Simulation summary

(101) surface of α-cristobalite SiO$_{2}$ with a single-silanol density of 4.9 nm⁻², etch step (*O)2Si(OH)2 + HCOOH(g) → (*O)Si(OCHO)(OH)2 + *OH (HCOOH breaking the Si-O back bond; once the site has reacted with 1 H2O), 1.63 nm² cell | HSE06-D3(BJ)//r2SCAN+rVV10 with a CCSD(T) cluster correction (remark: not checked against measurements) | adsorption energy before reaction (negative if bound): -0.83 eV | reaction energy (from the separated reactants to the product): 0.06 eV
wurtzite GaN in P63mc, Rh on Ga's site | DFT-HSE06 | emission width at 300 K (electron capture at charge +1): 0.54 eV
β-Si$_{3}$N$_{4}$, vacancy–Si defect pair (V$_{N}$–Si$_{N}$), on the N site with 3 Si neighbours at a mean 1.73 Å and the N site with 3 Si neighbours at a mean 1.74 Å, net spin 0 μB at charge +2 and 1 μB at charge +1, in a metastable form at charge +1 | DFT-r2SCAN (remark: such values missed their lab check) | relaxation energy (charge +2, from the geometry of charge +1): 0.92 eV | Huang Rhys factor (charge +2, from the geometry of charge +1): 21 | effective phonon energy (charge +2, along the +2/+1 configuration coordinate): 37 meV | relaxation energy (charge +1, from the geometry of charge +2): 0.93 eV | Huang Rhys factor (charge +1, from the geometry of charge +2): 20 | effective phonon energy (charge +1, along the +2/+1 configuration coordinate): 38 meV
fluorinated anatase TiO$_{2}$(101), with 10.3 F per nm², reaction Ti(hfac)2* + 2 F* → Ti vacancy + TiF2(hfac)2(g) at a top Ti atom (originally bonded to 4 O and 2 F), 1.16 nm² cell | HSE06-D3(BJ)//r2SCAN+rVV10 (remark: not checked against measurements; a state may be metastable; crowded by its periodic images) | desorption energy of the etch product: 2.31 eV
the gas-phase ion-pair formation e⁻ + MoO2EtCl → MoO2Et⁺ + Cl⁻ + e⁻ | B2GP-PLYP-D3(BJ)//ωB97X-D3(BJ) (remark: not checked against measurements) | thermochemical threshold energy at 0 K: 8.94 eV
bond scission of adsorbed CHC(O)CC(C)O that gives CC(O)CC(C)O* and H* on molybdenum (321) | harmonic transition-state theory on optB88-vdW//rev-vdW-DF2 (remark: the same calculation in rev-vdW-DF2 missed its lab check on barriers) | log10 of the forward rate constant in s⁻¹ (200 °C): 4.1 | log10 of the forward rate constant in s⁻¹ (300 °C): 5.7 | log10 of the forward rate constant in s⁻¹ (400 °C): 6.8 | log10 of the backward rate constant in s⁻¹ (300 °C, per site at unit coverages): 5.1
loss of H⁺ from [PdCl(H$_{2}$O)$_{3}$]⁺ to give [PdCl(OH)(H$_{2}$O)$_{2}$] in water | ωB97M-V/SMD//B3LYP-D4 with no outer waters and a literature proton hydration energy (remark: this method missed its lab check; the method's mean absolute error on like measurements is 4.1 log units) | pKa at 25 °C: 0.1 | standard Gibbs energy of reaction at 25 °C: 0.8 kJ/mol
wurtzite AlN in P63mc, vacancy of N next to interstitial H, charge 0, Cs symmetry, local vibrational mode: the highest of 3, an asymmetric Al-H-Al stretch | RPBE at r2SCAN's lattice (remark: rough, as the stretch pulls hard on its neighbours) | harmonic wavenumber: 2158 cm-1
a-InZnO (In:Zn = 1:1), In atom (neighbours O at 2.12, 2.12, 2.21 and 2.24 Å; nearest metal In at 3.13 Å; 2.05 Å from the defect) at an O vacancy (charge +1; the missing O was bonded to 3 In; nearest metals In at 1.9 Å, In at 2.1 Å, In at 2.7 Å, Zn at 3.0 Å and Zn at 3.3 Å) | DFT-r2SCAN (remark: a learned potential made the glass; this form is never the stable one in HSE06) | net s spin on the atom (in its PAW sphere): 0.041 electrons | net p spin on the atom (in its PAW sphere): 0.051 electrons | net d spin on the atom (in its PAW sphere): 0.010 electrons
beta-Ga$_{2}$O$_{3}$, Ga-site As (As$_{Ga}$), in its lowest form at each charge | DFT-r2SCAN (remark: not checked against measurements) | lowest principal value of the elastic dipole (positive if it expands the crystal) (charge 0): 7.9 eV | middle principal value of the elastic dipole (positive if it expands the crystal) (charge 0): 10.6 eV | highest principal value of the elastic dipole (positive if it expands the crystal) (charge 0): 12.1 eV
silicon substituted on the zirconium site at the 180° domain wall on (010) in ferroelectric Pca2_1 ZrO$_{2}$, with the tetragonal pattern reversed and the polar layers in register, which is locally Pbca, charge 0, defect at (0, 0, 0) of the non-polar parent's cell, one defect per 54 Å² of wall, wall moving with oxygen crossing the cation plane | LDA on r2SCAN+rVV10 geometries (remark: not checked against measurements) | barrier for the wall to step through the defect (easier direction): 0.178 eV | barrier for the wall to step through the defect (harder direction): 0.668 eV | highest overall climb for the wall to pass the defect (easier direction): 1.215 eV | highest overall climb for the wall to pass the defect (harder direction): 1.228 eV | barrier for the same area of wall without the defect: 0.690 eV
antiferrodistortive SrTiO$_{3}$, H–vacancy defect pair (H$_{i}$–V$_{Sr}$), charge 0, spin 1/2, about C1 symmetry, nucleus: O with 2 Ti at 1.90 to 2.06 Å and 2 Sr at 2.56 to 2.72 Å, 2.66 Å from the atom with the most spin | DD-PBE0 on HSE06 geometries (remark: this charge is never the stable one; some of the distortion may be the host's own) | isotropic ¹⁷O hyperfine coupling a: -9.03 MHz | axial ¹⁷O hyperfine coupling b (A∥ = a + 2b): -13.1 MHz | quadrupole coupling eQVzz/h of ¹⁷O: -1.88 MHz | net spin on the atom (in its Voronoi cell): 0.078 electrons